Calculated properties

| Formula | Case | Theory | Remark | Result |
|---|---|---|---|---|
| a-HfO₂ surface covered with fluorine at 6.7 atoms/nm² | reaction [C4H9S]* + MoO2Cl2 → Cl* + [C4H9S]MoO2Cl at a full inhibitor layer of butanethiol (bound by BuSH + F* → C4H9S* + HF; 4.2 per nm²), less one molecule per cell,, supercell area 1.19 nm², p_gas = 10 Pa | transition-state theory on r2SCAN+rVV10 | not checked against measurements; from a constrained structure, not a true saddle; one patch of a glass that a learned potential made; other bonds change too; the slab has a lower form; the true top may be higher; with estimated vibrations | log10 of the rate constant of the reverse reaction in s⁻¹ at 400 °C 9.1 |
| clean W(110) | reaction HfCl4 → HfCl3* + Cl* at a full inhibitor layer of CF3C2H4SH (bound by CF3C2H4SH → C3H4SF3* + ½ H2; 6.1 per nm²), supercell area 1.48 nm², p_gas = 10 Pa | transition-state theory on rev-vdW-DF2//r2SCAN+rVV10 | not checked against measurements; a higher saddle may lie on the way; a product has no bond to the surface, and might desorb; an inhibitor lifts off the surface, over an unknown barrier; from a constrained structure, not a true saddle; includes a rearrangement of the surface; the inhibitors move aside, over an unknown barrier; the top may be a constrained point on the way into the layer; with estimated vibrations | log10 of the rate constant of the reverse reaction in s⁻¹ at 250 °C -11.2 |
| clean Mo(110) | reaction C8H17S* → C8H17* + S* at a full inhibitor layer of 1-octanethiol (bound by OctSH → C8H17S* + ½ H2; 5.9 per nm²), A = 1.54 nm² per cell | transition-state theory on rev-vdW-DF2//r2SCAN+rVV10 | r2SCAN+rVV10 missed its lab check on layers' densities and losses; the products may lie far above their lowest places; with estimated vibrations | log10 of the rate constant of the reverse reaction in s⁻¹ at 250 °C 8.2 |
| a-Al₂O₃ surface covered with fluorine at 7.2 atoms/nm² | reaction F* + HfCl4 → Cl* + HfFCl3 at a full inhibitor layer of aniline (bound by aniline → aniline*; 0.9 per nm²), supercell area 1.11 nm², p_gas = 10 Pa | transition-state theory on r2SCAN+rVV10 | not checked against measurements; in the adsorbed product the ligand only bridges to the surface; one patch of a glass that a learned potential made; the slab has a lower form; with estimated vibrations | log10 of the rate constant of the reverse reaction in s⁻¹ at 250 °C 10.0; Arrhenius activation energy for product desorption into the gas phase at 250 °C 1.33 eV; log10 of the prefactor of desorption of the gaseous product in s⁻¹ at 250 °C 17.7; log10(k_des/s⁻¹) of the gaseous product at 250 °C 4.9 |
| amorphous InGaZnO₄ with 6.9 OH/nm² | reaction O-H* + Hf(OtBu)4 → O-Hf(OtBu)3* + tBuOH (Hf(OtBu)4 = tetrakis(tert-butoxo)hafnium), supercell area 2.33 nm², p_gas = 10 Pa | transition-state theory on HSE06-D3(BJ)//r2SCAN+rVV10 | r2SCAN+rVV10 missed its lab check on sticking probabilities; one patch of a glass that a learned potential made; the slab has a lower form | log10 of the rate constant of the reverse reaction in s⁻¹ at 250 °C 12.9; log10 of the reaction probability at 250 °C 0.0 |
| bare Co(0001) | reaction C6H17N2Si* → CH2* + C5H15N2Si* at a full inhibitor layer of bis(dimethylamino)dimethylsilane (bound by SiMe2(NMe2)2 → SiC6H17N2* + ½ H2; 0.7 per nm²), 1.47 nm² cell | transition-state theory on optB88-vdW//r2SCAN+rVV10 | r2SCAN+rVV10 missed its lab check on layers' densities and losses; the products may lie far above their lowest places; with estimated vibrations | log10 of the rate constant of the reverse reaction in s⁻¹ at 250 °C 10.6 |
| clean distorted cubic-phase TaN(100) | reaction MoOCl4 → MoOCl3* + Cl*, supercell area 1.54 nm², p_gas = 10 Pa | transition-state theory on r2SCAN+rVV10 | this method missed its lab check on sticking probabilities; a structure isn't fully relaxed; other bonds change too; the ideal slab's distortion is peculiar to this cell | log10 of the rate constant of the reverse reaction in s⁻¹ at 250 °C 3.3; log10 of the reaction probability at 250 °C 0.0 |
| bare Pt(111) | reaction C2H3O2* + H2 → AcOH + H* at a full inhibitor layer of acetic acid (bound by AcOH → C2H3O2* + ½ H2; 7.2 per nm²), 1.67 nm² cell, gas at 10 Pa | transition-state theory on optB88-vdW//r2SCAN+rVV10 | r2SCAN+rVV10 missed its lab check on layers' densities and losses | log10 of the rate constant of the reverse reaction in s⁻¹ at 250 °C 4.7; Arrhenius activation energy for product desorption into the gas phase at 250 °C 0.55 eV; log10(k_des/s⁻¹) of the gaseous product at 250 °C 11.5; log10 of the reaction probability at 250 °C -5.4 |
| clean TiN(100) | reaction [C6H5S]* + Mo(CO)6 → [C6H5S]Mo(CO)5* + CO at a full inhibitor layer of benzenethiol (bound by PhSH → C6H5S* + ½ H2; 2.8 per nm²), supercell area 1.78 nm², p_gas = 10 Pa | transition-state theory on rev-vdW-DF2//r2SCAN+rVV10 | not checked against measurements; an unconfirmed saddle; with estimated vibrations | log10 of the rate constant of the reverse reaction in s⁻¹ at 250 °C 6.7; log10 of the reaction probability at 250 °C -14.0 |
| clean Ru(0001) | reaction Ru(cymene)(chd) → C16H21Ru* + H* (by C-H scission; Ru(cymene)(chd) = (1,3-cyclohexadiene)(p-cymene)ruthenium) at a full inhibitor layer of bis(dimethylamino)dimethylsilane (bound by SiMe2(NMe2)2 → SiC6H17N2* + ½ H2; 1.9 per nm²), less one molecule per cell,, supercell area 1.57 nm², p_gas = 10 Pa | transition-state theory on optB88-vdW//r2SCAN+rVV10 | not checked against measurements; a spectator ligand has slipped on or left its metal; from a constrained structure, not a true saddle; the top may be a constrained point on the way into the layer; with estimated vibrations | log10 of the rate constant of the reverse reaction in s⁻¹ at 250 °C -0.8 |
| Co native oxide surface model: wurtzite CoO(0001), 5.7 OH/nm², all bridging | reaction O-H* + MoO2Cl2 → O-MoO2Cl* + HCl at a full inhibitor layer of butylphosphonic acid (bound by BuPO3H2 → PC4H10O3* + H*; 2.8 per nm²), supercell area 1.40 nm², p_gas = 10 Pa | transition-state theory on HSE06-D3(BJ)//r2SCAN+rVV10 | not checked against measurements; an unconfirmed saddle; its electronic state is in doubt; other bonds change too; with estimated vibrations | log10 of the rate constant of the reverse reaction in s⁻¹ at 400 °C 7.0 |
| clean Cu(100) | reaction Ru(tmm)(CO)3 → C7H5O3Ru* + H* (by C-H scission; Ru(tmm)(CO)3 = tricarbonyl(trimethylenemethane)ruthenium), supercell area 1.01 nm², p_gas = 10 Pa | transition-state theory on r2SCAN+rVV10 | this method missed its lab check on sticking probabilities | log10 of the rate constant of the reverse reaction in s⁻¹ at 250 °C 7.2; log10 of the reaction probability at 250 °C -0.1 |